Calculated properties

| Formula | Space group | Case | Method | Remark | Result |
|---|---|---|---|---|---|
| CaAl₄ | #139 | La replacing Ca, 1-in-9 replacement | r²SCAN | - | a-axis length 4.343 Å; cell length c 11.16 Å; average nearest-neighbor distance at the 16-coordinate dopant site 3.432 Å; atomic volume change ΔΩ/Ω_0 0.130 % |
| HfTi₅AlC₃ | #160 | neutral Al-on-C antisite (site 1 of 3), 40-atom supercell | GGA-PBEsol | - | DOS within ~0.4 eV of E_F 0.577 states/eV per atom |
| HfS₂ | #166 | - | HSE06+D3 | - | m_e* 0.48 m₀ |
| LaAu₂Ag₂ | #139 | - | r2SCAN+SOC | - | DOS within ~0.2 eV of E_F 0.403 states/eV per atom |
| Ga₂BAs₂Sb | #44 | (100) facet, 5.8 Å thin film | GGA-PBEsol | - | conduction band minimum below the vacuum level 4.96 eV |
| MgCN₂ | #62 | - | HSE | - | a-axis length 10.84 Å; unit-cell parameter b 3.270 Å; cell length c 4.793 Å |
| MgCd₃Hg₂Te₆ | #5 | - | mBJ | - | calculated width of the largest electronic gap close to E_F 1.330 eV; calculated energy gap between occupied and unoccupied states 1.330 eV |
| LiNbTe₂ | #194 | neutral Te-on-Li antisite, 32-atom supercell, elemental reference states | MS0 | doubtful: it includes the strain energy of another functional's geometry | defect formation energy 4.58 eV |